Calculated properties

| compound | space group | system | method | remark | result |
|---|---|---|---|---|---|
| SnSi11 | P-4m2 | +3% biaxial strain in the (001) plane, other dimensions held | PBEsol | - | avg. NN distance r_NN 2.427 angstrom; shortest bond length from Si to its first coordination sphere 2.408 angstrom; maximum distance from Si to its first-shell neighbors 2.577 angstrom |
| MnRu2Si | Fm-3m | on the lattice of MnCo2Si | PBEsol | - | avg. NN distance r_NN 2.407 angstrom; average Ru-site bond length (8 nearest neighbors) 2.407 angstrom |
| GaAlO3 | Cm | -3% biaxial strain in the (001) plane, other dimensions held | PBE | - | avg. NN distance r_NN 1.818 angstrom; shortest bond length from O to its first coordination sphere 1.770 angstrom; maximum distance from O to its first-shell neighbors 2.042 angstrom |
| MoTaTe4 | P-6m2 | +2% biaxial strain in the (0001) plane, other dimensions held | rev-vdW-DF2 | - | avg. NN distance r_NN 2.784 angstrom; shortest bond length from Te to its first coordination sphere 2.761 angstrom; maximum distance from Te to its first-shell neighbors 2.806 angstrom |
| In2Hf2O7 | C2/m | +0.75% shear strain between [010] and [100] | PBE | - | avg. NN distance r_NN 2.000 angstrom; shortest bond length from In to its first coordination sphere 2.128 angstrom; maximum distance from In to its first-shell neighbors 2.312 angstrom |
| Sc2AlGa3N6 | P2/m | on the lattice of Sc2AlIn3N6 | r2SCAN | - | avg. NN distance r_NN 2.094 angstrom; average Ga-site bond length (6 nearest neighbors) 2.272 angstrom |
| YbTiWO6 | P4mm | - | PBEsol | doubtful | avg. NN distance r_NN 1.941 angstrom |
| WTe2 | - | sheet, +1.5% uniaxial strain along a shortest lattice vector | PBEsol | - | avg. NN distance r_NN 2.710 angstrom; vertical distance between the top and bottom atoms 3.609 angstrom; shortest bond length from W to its first coordination sphere 2.710 angstrom; maximum distance from W to its first-shell neighbors 2.720 angstrom; in-plane lateral strain -0.242 % |
| In2PtBi2 | C2/c | +3.6% biaxial strain in the (001) plane, other dimensions held | PBE | - | avg. NN distance r_NN 2.906 angstrom; shortest bond length from Bi to its first coordination sphere 2.964 angstrom; maximum distance from Bi to its first-shell neighbors 2.993 angstrom |
| Sr2CuSbO6 | Fm-3m | +2% uniaxial strain along [001], other dimensions held | PBEsol | - | avg. NN distance r_NN 2.124 angstrom; shortest bond length from Cu to its first coordination sphere 1.945 angstrom; maximum distance from Cu to its first-shell neighbors 2.036 angstrom |
| ZrN | P63/mmc | +3% biaxial strain in the (0001) plane, other dimensions held | PBEsol | - | avg. NN distance r_NN 2.322 angstrom; shortest bond length from Zr to its first coordination sphere 2.322 angstrom; maximum distance from Zr to its first-shell neighbors 2.322 angstrom |
| SrPbRu2O6 | I-42m | +2.4% biaxial strain in the (100) plane, other dimensions held | PBE | - | avg. NN distance r_NN 2.155 angstrom; shortest bond length from Sr to its first coordination sphere 2.630 angstrom; maximum distance from Sr to its first-shell neighbors 2.852 angstrom |